Crystal; Space group; Theory; Remark; ΔHf [eV per atom]
Sn2SSe; Amm2; DFT (LDA); doubtful: it includes the strain energy of another functional's geometry; -0.47